First-principles data

Ni8SnGe [C2/m] | MACE-MPA-0 (machine-learned potential) (remark: without LO-TO splitting) | highest Γ-point phonon frequency: 287 1/cm